crystal  space group  system  functional  remark  result
Ti<sub>3</sub>MoAlCo  Amm2, no. 38  -  PET-OMat-S (machine-learned potential)  -  polycrystalline shear modulus in the Voigt-Reuss-Hill approximation 57.94 GPa; Hill-averaged Young's modulus 152.3 GPa; max. Γ phonon freq. (computed cell) 345.3 cm-1; mixing enthalpy with respect to Cmmm Ti<sub>3</sub>MoAl<sub>2</sub> and Cmmm Ti<sub>3</sub>MoCo<sub>2</sub> 33.44 meV/atom; Poisson's ratio ν<sub>H</sub> in the Hill approximation 0.315; polycrystalline longitudinal sound velocity 5.996 km s⁻¹
Y<sub>4</sub>SbAsSe<sub>2</sub>  P2/m, no. 10  germanium substituting for arsenic (Ge<sub>As</sub>), 1 out of 4  BEEF-vdW  doubtful: it includes the strain energy of another functional's geometry  ΔE<sub>sub</sub> 0.95 eV
Fe<sub>3</sub>Si  Fm-3m, no. 225  nickel substituting for silicon (Ni<sub>Si</sub>), 1 out of 8  r²SCAN+rVV10  -  ΔE<sub>sub</sub> 1.07 eV
SrPbSe<sub>2</sub>  P4/mmm, no. 123  bismuth substituting for lead (Bi<sub>Pb</sub>), 1 out of 8  PBEsol  doubtful  total magnetization of the cell 0.250 Bohr magnetons; max. atomic spin moment m<sub>s</sub> 0.078 Bohr magnetons